First-principles data

ordered PtSe₁.₅S₀.₅ [P2/m, monoclinic] by TM (remark: doubtful: it includes the strain energy of another functional's geometry) -> PtS₂–PtSe₂ mixing energy (R3̄m endmembers as reference) 4.144 meV/atom